First-principles data

| compound | symmetry | system | theory | electronic DOS in a window of about ±0.4 eV centered on the Fermi energy [states/eV per atom] | spin polarisation in the vicinity of the Fermi level [%] | max. atomic spin moment ms [μB] |
|---|---|---|---|---|---|---|
| hexagonal MnNiGe | P63/mmc | under -2% of biaxial strain in the (0001) plane (on the ordered crystal's own axes) | SCAN | 0.544 | -38.03 | 3.504 |